Formula, Space group, Case, Functional, Remark, Result
fivefold-coordinated site on ScF3(100), -, "reaction Sc* + 3 F* + 2 CH3SH(g) → Sc vacancy + ScF(SCH3)2(g) + 2 HF(g) at a top Sc atom (originally bonded to 5 F), surface area of 1.62 nm² per cell", ωB97M-V//r²SCAN+rVV10, r2SCAN+rVV10 missed its lab check on which materials etch; includes a rearrangement of the surface; the vacancy's form may be peculiar to r2SCAN+rVV10, overall reaction energy per removed atom 7.38 eV
monoclinic HfO2, P21/c, "Pb on Hf's site, charge +1, spin 1/2, about C1 symmetry, nucleus: O with 2 Hf at 2.14 to 2.17 Å and 1 Pb at 2.35 Å, with the most spin", HSE06, -, "¹⁷O Fermi contact term -43.8 MHz; axial component of the ¹⁷O hyperfine tensor, (A∥ − A_iso)/2 -118 MHz; CQ(¹⁷O) -13.6 MHz; EFG asymmetry parameter η 0.15; net spin within the atom's Voronoi cell 0.801 electrons; s-projected spin magnetization within the atom's PAW sphere 0.011 electrons"
incoming O atom adsorbed on Mo(321) with 5.4 I per nm² already on the surface, -, in-plane cell area 1.11 nm², rev-vdW-DF2, -, minimum adsorbate–surface O–Mo distance 1.99 angstrom
amorphous In-Zn-O with In:Zn = 1:1, -, "O atom (bonded to 3 In and 1 Zn; 3.27 Å from the defect) at an O vacancy with one H 3.4 Å away (charge -1; as H on metal; the missing O was bonded to 3 In and 1 Zn; the metals nearest to the vacant site are Zn at 1.6 Å, In at 1.9 Å, In at 1.9 Å, In at 2.8 Å and In at 3.4 Å)", HSE06 on r²SCAN geometries, "such values missed their lab check; a learned potential made the glass; it may ionize in a larger cell; metals trap two of the electrons, and in HSE06 such forms are almost never as stable as charge +1", C_Q (e²qQ/h) of ¹⁷O 3.08 MHz
hexagonal TaSi2, P6_222, interstitial Re (Re_i) diffusion, r²SCAN, -, "net atomic charge of Re from Bader analysis, lowest-energy state -2.53 e; m_Re, lowest-energy state 0 μB; relaxation volume in the lowest-energy state 25.0 Å³; closest Re-Si contact in the lowest-energy structure 2.24 angstrom; closest Re-Ta contact in the lowest-energy structure 2.72 angstrom"
single Au adatom on the Pt(100) surface, -, -, PBEsol, the same calculation in r2SCAN+rVV10 missed its lab check on barriers, adatom migration barrier for hopping in the most favourable direction 0.727 eV; exchange diffusion barrier with a surface atom 0.736 eV
diamond cubic Si, Fd-3m, "Sn–Te complex (Sn_Si–Te_Si), charge +1, spin 1/2, about C3v symmetry, nucleus: Si with 4 Si at 2.35 to 2.36 Å, 3.62 Å from the atom with the most spin, mean of 6 alike", HSE06, probably depends on the cell's size; the isotropic part lacks core polarization, smallest-magnitude principal value of the ²⁹Si hyperfine tensor -8.85 MHz; intermediate-magnitude principal value of the ²⁹Si hyperfine tensor -9.61 MHz; largest-magnitude principal component of A(²⁹Si) -10.6 MHz
diamond-cubic Ge, Fd-3m, "B on Ge's site next to Sb on Ge's site, at the measured lattice, charge 0, atom: Sb with 1 B at 2.33 Å and 3 Ge at 2.65 Å, part of the defect", HSE06 ΔSCF on r²SCAN geometries, "such values missed their lab check, which had only other elements; one k-point can split like atoms by about 0.3 eV", Sb 3d core-level shift with respect to Sb_Ge in the +1 charge state -0.24 eV
fivefold-coordinated site on the α-AlF3 (01-12) surface, -, "reaction Al* + 3 F* + 3 CH3COOH(g) → Al vacancy + Al(CH3COO)3(g) + 3 HF(g) at a top Al atom (originally bonded to 5 F), surface area of 1.92 nm² per cell", RPBE//r²SCAN+rVV10, r2SCAN+rVV10 missed its lab check on which materials etch, overall reaction energy per removed atom 3.41 eV
antipolar Pbca-Hf0.5Zr0.5O2 with 12.5% of the host cations replaced by aluminum and 3.12% of the oxygen sites left vacant to compensate, -, "in-plane cell vectors of the polar phase's (001) plane scaled by 0% biaxial strain, own orientation of lowest energy, one special quasi-random Hf14Zr14Al4O62 cell", HSE06 on r²SCAN+rVV10 geometries, not checked against measurements; a more distorted form of the stress-free polar phase is lower, "highest occupied state relative to that of the polar Pca2_1 film (anion alignment) 0.09 eV; conduction-band-minimum shift from the polar Pca21 film's value, anion-aligned 0.50 eV"
reaction Cu(P(CH3)3)(acac)* → Cu(acac)* + P(CH3)3* on Al-terminated θ-CuAl2(001) precovered with 5.5 CH3 per nm², -, "1.83 nm² cell, acac: acetylacetonate", rev-vdW-DF2, "this method missed its lab check on clean surfaces' barriers; the saddle has no imaginary mode on a rigid slab; the surface itself rearranges; the layer rearranges into a higher form than its reference, and a lower one may exist; the clean surface was searched harder than the layer; the clean surface's value is doubtful; further bonds break past the saddle", "change in apparent activation energy relative to the clean surface, both measured from the gas phase 1.69 eV"
"layered hexagonal (held flat) AlN with Mg on 12.5% of the cation sites and Hf on 12.5% of the cation sites, with the dopants confined to every second basal plane", -, "stress-free, Al36Mg6Hf6N48 cell", r²SCAN+rVV10, not checked against measurements, relative energy (wurtzite phase = 0) 138.9 meV per formula unit
cubic C, Fd-3m, "As–C complex (As_C–C_i), charge +2, spin 1/2, about Cs symmetry, nucleus: C with 4 C at 1.35 to 1.55 Å, 2.3 Å from the atom with the most spin", r²SCAN on HSE06 geometries, -, net spin within the atom's Voronoi cell 0.025 electrons
tetragonal MoSi2(110)/β-Si3N4(0001) coincidence interface with Cu substituting for Mo, -, "0.53 nm² of interface per solute atom, surface cell ratio 3:1, relative rotation 29.9°, residual Si3N4 strain 3.1% / 2.8%", PBEsol, "the same calculation in r2SCAN missed its lab check; an idealized interface, with no sites tried inside the Si3N4; the fracture surfaces are metastable; includes a transfer of charge that parted faces wouldn't have", "Rice-Wang ΔW_sep per solute, solute retained on the cleaved Si3N4 surface (< 0 embrittling) 1.97 eV"
Ta2C, P-3m1, "Cl trapped at a vacancy of C, Cl next to 6 Ta, including the vacancy's formation, Cl taken from HCl with release of H2, removed C referred to the pure element", RPBE on rescaled r²SCAN geometries, not checked against measurements, solution energy E_sol excluding zero-point energy 5.71 eV; solution energy E_sol with r²SCAN ZPE 5.73 eV
Th diffusion along the Σ5 (001) twist grain boundary in fcc Ir, -, -, r²SCAN, this method missed its lab check, migration barrier of the Th_Ir–V_Ir complex in the [310] direction 4.48 eV; migration barrier of the Th_Ir–V_Ir complex in the [-130] direction 4.48 eV
4H-SiC, P63mc, "S on C's site next to Ti on Si's site, 4H polytype, charge 0, spin 1, on the quasi-cubic site of C and the quasi-cubic site of Si, about C3v symmetry, nucleus: Si with 4 C at 1.83 to 1.94 Å, 2.71 Å from the atom with the most spin, mean of 3 alike", DD-PBE0 on HSE06 geometries, the isotropic part lacks core polarization, ²⁹Si isotropic hyperfine coupling constant -11.6 MHz; anisotropic part b of the silicon-29 hyperfine interaction (where A∥ = a + 2b) -0.40 MHz
wurtzite ZnO, -, "Sn–H complex (Sn_Zn–H_i), spin-polarized, total moment 1 μB at charge state +2 and 0 μB at charge state +1", HISS, one charge is never the lowest (negative U); the pair isn't bound at some charges, "generalized coordinate change ΔQ, charge states +2/+1 2.74 amu^½ Å; max. atomic displacement, +2/+1 0.32 angstrom"
InN (P63mc) with Te on 2.78% of the N sites (8.9×10²⁰ cm⁻³), -, "periodic array of neutral dopants, at the undoped r2SCAN lattice, no spin-orbit coupling", r²SCAN, not checked against measurements, electron Fermi energy (EF − Ec) from the unperturbed host band structure at the same carrier concentration 1.582 eV; density of states at the Fermi energy for a rigid-band model of the pristine host with equal electron density 1.7e+21 per eV per cm³
RuF5 on Cl-precovered (6.2 Cl/nm²) Ru/Si-terminated CsCl-type RuSi(110), -, in-plane cell area 0.97 nm², r²SCAN+rVV10//rev-vdW-DF2, "the search may have missed a lower arrangement of the layer; a rough estimate, and no saddle", "energy barrier for the molecule to penetrate the adlayer, relative to the gas phase 0.40 eV"
monoclinic HfO2(010) between TiN(001) electrodes, -, O atom (bonded to 1 Mg at 2.05 Å and 3 Hf at 2.11 to 2.19 Å; bonded to the added Mg; 4.3 Å into the monoclinic HfO2(010) from the electrode's outer plane) at Mg on Hf's site (3.2 Å into the monoclinic HfO2(010) from the electrode's outer plane) in a stack, LAK ΔSCF on r²SCAN geometries, "atoms' shifts narrowly missed their lab check; one small model of the interface; the stack has a lower, rebuilt form; the oxide's binding energies are probably too high", "O 1s CEBE (zero at EF, scale calibrated to one measured line) 531.36 eV"
ferroelectric t-PbZr0.5Ti0.5O3(001) (P4mm) between (001)-oriented palladium plates with no voltage across them, -, "16 cation planes thick, ending in (Zr,Ti)O2 below and PbO above, ordered alloy, fcc Pd strained to fit the film, single domain, polarized away from the top interface, planes counted from the interface that the polarization points away from", r²SCAN+rVV10, not checked against measurements; an interface reacted, cation–anion polar displacement along the film normal in cation plane 7 0.42 angstrom; cation–anion polar displacement along the film normal in cation plane 8 0.32 angstrom; cation–anion polar displacement along the film normal in cation plane 9 0.42 angstrom; cation–anion polar displacement along the film normal in cation plane 10 0.32 angstrom; cation–anion polar displacement along the film normal in cation plane 11 0.42 angstrom; cation–anion polar displacement along the film normal in cation plane 12 0.32 angstrom
amorphous Ga-Zn-O with Ga:Zn = 1:1, -, O atom (of those within 4 Å) whose 1s level changes most at an O vacancy holding one H (charge +1), LAK ΔSCF on r²SCAN geometries, "not checked against measurements; a learned potential made the glass; without the cell's charged background, about 0.2 eV higher per unit of positive charge; some sites include a lasting rearrangement of the glass", "mean core-level binding-energy shift ΔEB of O 1s (4 sites bonded to 1 Ga and 2 Zn, zero at the O average of the defect-free film) -0.12 eV"
Y2Si2O7 with an amorphous structure, -, "one H2O molecule, at one cell's bottleneck, in a ring of 3 Y, 3 Si and 6 O atoms, centred 1.67 Å from the nearest atom of the undisturbed glass, closest contact H to O 1.72 Å", PBE0-D3(BJ) on r²SCAN+rVV10 geometries, "not checked against measurements; a learned potential made the glass; for the intact gas, which may also react with the glass; a lower path may be missing", "permeation barrier (highest point on the lowest-barrier path through the glass, relative to the free gas) 1.14 eV; Ea for diffusion (highest transition state on the easiest route through the glass vs. the most stable site) 2.76 eV"
amorphous In-Ga-Zn oxide (In:Ga:Zn = 1:1:4), -, "O atom (bonded to 1 Ga and 3 Zn at 1.87 to 2.10 Å), defect-free, quenched sample 5", LAK on r²SCAN geometries, "such values missed their lab check; a learned potential made the glass; the sign means little, as η is near 1", C_Q (e²qQ/h) of ¹⁷O -1.74 MHz
B3-type ZnS with Ca at 25% cation-site occupancy, -, "fully relaxed, single Zn36Ca12S48 SQS", r²SCAN, not checked against measurements, a-axis lattice parameter 5.596 angstrom
bilayer of MoSiGeN4 (N-Si-N-Mo-N-Ge-N from the bottom) on MoSiGeN4 (N-Ge-N-Mo-N-Si-N from the bottom) in AbBcBbA BaAcAaB stacking, -, "site letters run upward through the stack, cations lowercase and anions uppercase", optB86b-vdW, not checked against measurements, interlayer gap Δz between the interfacial atomic planes 2.847 angstrom; ω_shear (rigid layers) 24.5 cm-1; interlayer breathing mode of rigid layers 31.9 cm-1
amorphous Al2O3 on an amorphous In3GaZn2O8 substrate, -, "O atom (bonded to 1 H at 0.98 Å, 2 In at 2.11 to 2.26 Å and 1 Zn at 2.18 Å; bonded to the added H; 6.2 Å into the amorphous In3GaZn2O8 from the interface) at an O vacancy with added 2 H (charge +4; 6.8 Å into the amorphous In3GaZn2O8 from the interface) in a stack", PBEsol ΔSCF on HSE06 geometries, atoms' shifts narrowly missed their lab check; one small model of the interface; includes a wider rearrangement of the stack; an unsure alignment; the passivant doesn't stay bonded at the defect; the defect has rebonded away from its first site, "O 1s binding energy shift relative to the average inside the defect-free amorphous In3GaZn2O8 2.03 eV; O 1s core-level shift in the initial-state approximation, relative to the average for atoms inside the amorphous In3GaZn2O8 in the absence of the defect 1.50 eV; final-state contribution to the O 1s core-level shift relative to the mean line inside defect-free amorphous In3GaZn2O8 0.53 eV"
a bilayer of HfSSe (S-Hf-Se from the bottom) on ZrS2 sliding from AbC AbC to AbC BcA stacking, -, "sites lettered from the bottom, anions in capitals, strained to a common lattice", optB86b-vdW, not checked against measurements; sensitive to the choice of valence shells, "interlayer binding energy, AbC AbC stacking 21.88 meV/Å²; sliding barrier starting from the AbC AbC stacking configuration 29.25 meV per unit cell; sliding barrier per area out of AbC AbC stacking 2.519 meV/Å²; Eb for sliding from AbC BcA stacking 2.89 meV per unit cell; maximum lateral shear stress between the layers, starting from AbC AbC stacking 464 MPa"
(101) surface of α-cristobalite SiO2 with 4.9 Q³ silanols/nm², -, "band of the O-H stretch of weakly hydrogen-bonded OH bonded to Si (2 modes per cell) at the reacting site after the step O-MoCl4* + SiH4 → O-MoHCl3* + SiH3Cl (earlier: MoCl5 binds at O-H and loses Cl as HCl), in-plane cell area of 1.6 nm²", PBEsol, the product may have lower forms, mean bond length ⟨r⟩ of the stretching bonds 0.980 angstrom
Ta4N3, I4/mmm, "interstitial Fe, vacancy-ordered rock-salt structure", PBEsol on r²SCAN geometries, not checked against measurements, solution energy of Fe relative to bulk Fe 3.38 eV
amorphous Ga-Zn oxide (Ga:Zn = 5:1), -, "Ga atom (with a share of the trapped electrons; neighbours O at 1.85, 1.97 and 2.01 Å; nearest metal Ga at 2.51 Å; 1.44 Å from the defect) at an O vacancy (charge 0; the missing O was bonded to 3 Ga; nearest metals Ga at 1.3 Å, Ga at 1.4 Å, Ga at 3.0 Å, Ga at 3.2 Å and Ga at 3.5 Å)", LAK on r²SCAN geometries, such values missed their lab check; a learned potential made the glass; includes a lasting rearrangement of the glass, C_Q(⁷¹Ga) 27.5 MHz; EFG asymmetry parameter η 0.84